Simulation summary

amorphous As24Te76; r²SCAN+rVV10; gravimetric density 5.385 g/cm^3
Rh2HfAl [Fm-3m]; r²SCAN (remark: elastically unstable); volumetric mass density 11.1 g/cm^3
amorphous Sb10Te90 (at.%); r²SCAN+rVV10; gravimetric density 5.688 g/cm^3; mean bond length 2.834 Å